Calculated properties

Within HSE06 on r2SCAN geometries, an O atom (bonded to 1 In and 2 Ga; 3.89 Å from the defect) at interstitial H (charge +1; as a hydroxyl; nearest metals Ga at 2.5 Å, In at 2.6 Å, In at 2.8 Å, Zn at 2.8 Å and Ga at 2.8 Å) in non-crystalline InGaZnO4 (remark: such values missed their lab check; a learned potential made the glass) is found to have a ¹⁷O NMR quadrupolar coupling parameter C_Q of 5.17 MHz.
An O atom (bonded to 2 In and 1 Ga; 2.94 Å from the defect) at an O vacancy (charge +2; the missing O was bonded to 4 In; nearest metals In at 2.4 Å, Ga at 2.4 Å, In at 2.6 Å, In at 2.7 Å and In at 2.7 Å) in amorphous In-Ga-Zn-O (In:Ga:Zn = 3:1:1) was studied in HSE06 on r2SCAN geometries (remark: such values missed their lab check; a learned potential made the glass; the structure isn't a minimum in HSE06), where its ¹⁷O NMR quadrupolar coupling parameter C_Q equals -3.54 MHz.
Within HSE06 on r2SCAN geometries, an O atom (bonded to 2 In and 2 Zn; 3.73 Å from the defect) at an O vacancy (charge 0; the missing O was bonded to 1 In, 1 Ga and 1 Zn; nearest metals Ga at 1.5 Å, In at 1.7 Å, Zn at 2.0 Å, Ga at 3.1 Å and Zn at 3.5 Å) in amorphous In-Ga-Zn-O (In:Ga:Zn = 2:1:1) (remark: such values missed their lab check; a learned potential made the glass) is found to have a ¹⁷O NMR quadrupolar coupling parameter C_Q of 2.62 MHz.
Within HSE06 on r2SCAN geometries, an O atom (bonded to 2 In and 2 Zn; 2.77 Å from the defect) at interstitial H (charge -1; as H on metal; nearest metals In at 1.8 Å, Zn at 2.3 Å, In at 2.8 Å, Zn at 3.0 Å and Zn at 3.1 Å) in amorphous In-Ga-Zn-O (In:Ga:Zn = 4:2:3) (remark: such values missed their lab check; a learned potential made the glass; usually not the lowest form at this charge; the sign means little, as η is near 1) is found to have a ¹⁷O NMR quadrupolar coupling parameter C_Q of -1.77 MHz.
Within r2SCAN, an O atom (bonded to 2 In and 1 Ga; 1.82 Å from the defect) at interstitial H (charge -1; as a hydroxyl; nearest metals In at 2.4 Å, In at 2.5 Å, Ga at 2.6 Å, Zn at 2.7 Å and Zn at 2.8 Å) in amorphous In-Ga-Zn-O (In:Ga:Zn = 3:1:2) (remark: such values missed their lab check; a learned potential made the glass; metals trap two of the electrons, and in HSE06 such forms are almost never as stable as charge +1) is found to have a ¹⁷O NMR quadrupolar coupling parameter C_Q of 5.06 MHz and a quadrupolar asymmetry parameter η_Q of 0.44.
Within LAK on r2SCAN geometries, an O atom (bonded to 3 Ga at 1.83 to 1.91 Å) in non-crystalline Ga2O3 (quenched structure 1, no defects) (remark: such values missed their lab check; a learned potential made the glass) is found to have a ¹⁷O NMR quadrupolar coupling parameter C_Q of 5.64 MHz.